Calculated properties

HSE06 predicts that FeSe3Th in Cmcm has a calculated minimum vertical band gap of 1.382 eV.
HSE06@PBE predicts that Ga3InSSe3 in P3m1 (-1.6% biaxial strain parallel to (0001)) has a calculated band gap of 1.80 eV.
PBE+D3(BJ) gives Bi5S6Sb in P3m1 an enthalpy of formation of -0.36 eV per atom.
rev-vdW-DF2 gives CGe2Pb in P3m1 a density of states within about 0.2 eV of the Fermi energy of 0.485 states/eV per atom and a mean carrier speed at the Fermi energy of 6.843 10⁵ m/s.
PBE predicts that PtSrZn in Ima2 (+1.6% biaxial strain parallel to (001)) has a V/N of 23.1 A^3/atom.
PBEsol gives CoFe6Ni5 in P4/mmm (+2% biaxial strain parallel to (001)) a strain component in the direction normal to (001) of -2.349 %.
PBEsol predicts that InGaNSb in Pmc21 (+2% uniaxial strain along [001]) has a calculated band gap of 0.00 eV.
PBE predicts that Pb3ZrTi2O9 in Cmmm has an electron effective mass of 0.69 m_e.
PBE predicts that CdHgSnTe4 in I-4 has a V/N of 37.0 A^3/atom.
PBE gives marcasite-type ruthenium diarsenide in Pnnm (uniaxial strain ε = -1.5% along [010]) a calculated minimum vertical band gap of 0.813 eV.
rev-vdW-DF2 gives MoReSe4 in P-6m2 (under an applied pressure of 6 GPa) a density of states within about 0.2 eV of the Fermi energy of 0.493 states/eV per atom.
HSE06 gives barium titanium oxide in Amm2 (+0.5% biaxial strain parallel to (001)) a calculated minimum vertical band gap of 4.433 eV. When unstrained BaTiO3 (P4mm) is measured, the smallest direct gap is 3.05 eV (298 K, optical absorption).